We ran hybrid DFT (HSE06) on a Ge-for-Si substitution complexed with interstitial O in quartz (silicon(IV) oxide) in No. 154 (charge +1, spin 1/2, about C1 symmetry, nucleus: O with 1 O at 1.31 Å and 1 Si at 1.76 Å, part of the defect, 1.31 Å from the atom with the most spin) and found that its ¹⁷O HFC principal value Aii (lowest in magnitude) is 34.2 MHz, its intermediate-magnitude principal value of the ¹⁷O hyperfine tensor is 37.9 MHz, its principal component of A(¹⁷O) with the largest absolute value is -209 MHz and its core-polarization contribution to the ¹⁷O isotropic hyperfine coupling constant is 66.5 MHz.